First-principles data

formula; symmetry; theory; result
TiO5S; C2/c; r2SCAN meta-GGA; effective mass of electrons 3.90 m_0
K2MnW3O12 (potassium manganese tungsten oxide); R-3m; r2SCAN+U shifted to the HSE06 gap; "direct-transition absorption onset at α = 1 × 10⁴ cm⁻¹ 3.17 eV; calculated optical absorption onset relative to E_g 0.35 eV; direct-transition absorption onset at α = 10 × 10⁴ cm⁻¹ 3.52 eV; linear absorption coefficient (direct transitions, 589 nm) 0.00 per μm; limiting efficiency of a 0.5-micrometre-thick solar cell based on the direct absorption spectrum 2.7 %"
RbCeTe2; R-3m; r2SCAN+rVV10; Ce-projected spin moment magnitude from a calculation with spin-orbit coupling 1.03 μ_B
BiAlV2O8; P-3m1; r2SCAN meta-GGA; E_form -2.41 eV/atom